DFT results

Calculations on the reactant complex of the gas-phase ligand exchange WOCl4 + AlH(CH3)2 → WH(O)Cl3 + Al(CH3)2Cl (singlet) with ωB97X-D3(BJ) yield a W-Cl distance (bond that the reaction breaks) of 2.28 Å, a W-Cl Mayer bond order (bond that the reaction breaks) of 1.17, a Al-H distance (bond that the reaction breaks) of 1.83 Å, a Al-H Mayer bond order (bond that the reaction breaks) of 0.28, a W-H distance (bond that the reaction forms) of 1.83 Å and a W-H Mayer bond order (bond that the reaction forms) of 0.62.